We ran r²SCAN+rVV10 on C14H20CoN10O8 (P-1, No. 2) and found that its local magnetic moment on Co is 2.60 Bohr magnetons.

When Hf2NiPt (Amm2) is calculated with r2SCAN, the Im ε_inter at ħω = 0.5 eV is 58, the Im ε_inter at ħω = 0.75 eV is 55, the Im ε_inter at ħω = 1 eV is 43, the Im ε_inter at ħω = 1.25 eV is 34, the Im ε_inter at ħω = 1.5 eV is 27 and the Im ε_inter at ħω = 2 eV is 16.

When O3SnSr (perovskite, Pnma) is measured, the optical gap is 4.06 eV. We ran HSE06 on O3SnSr (P21/m, No. 11) and found that its calculated energy band gap is 3.93 eV.

We ran r2SCAN on MnPd6Zr (P4/mmm, No. 123) (remark: metallic, and in good metals electrons carry most of the heat) and found that its bulk-to-shear modulus ratio is 2.66, its longitudinal speed of sound is 4.91 km s⁻¹, its v_t is 2.46 km s⁻¹, its mean acoustic wave velocity is 2.76 km s⁻¹, its Debye temperature is 330 K and its theoretical minimum κ_L is 0.88 W/mK.

We ran r²SCAN+rVV10 on C16H18N4O4 (P-1, No. 2) and found that its avg. Bader charge (C) is 0.39 e, its avg. Bader charge (H) is 0.13 e, its avg. Bader charge (O) is -1.25 e and its avg. Bader charge (N) is -0.92 e.

When CaAuF6 (P-1) is calculated with r2SCAN, the cell volume per atom is 14.1 Å³ per atom.

When BaMgMnS3 (Cmcm) is calculated with r2SCAN, the zz component of the Ba electric-field-gradient tensor in its principal axis system is 2.38 ×10²¹ V/m², the electric field gradient asymmetry η at the barium nucleus is 0.15, the Ba quadrupolar coupling constant C_Q (absolute value) is 13.6 MHz, the frequency of the uppermost Ba NQR line is 6.81 MHz, the zz component of the Mg electric-field-gradient tensor in its principal axis system is 0.31 ×10²¹ V/m² and the electric field gradient asymmetry η at the magnesium nucleus is 0.17.

When CoMnNiSe3 (P21/m, No. 11) is calculated with r²SCAN+rVV10, the 44 component of the elastic stiffness tensor in Voigt notation is 29.4 GPa, the 55 component of the elastic stiffness tensor in Voigt notation is 24.0 GPa, the 66 component of the elastic stiffness tensor in Voigt notation is 17.4 GPa, the 15 component of the elastic stiffness tensor in Voigt notation is 3.5 GPa, the 25 component of the elastic stiffness tensor in Voigt notation is 3.9 GPa and the 35 component of the elastic stiffness tensor in Voigt notation is 21.6 GPa.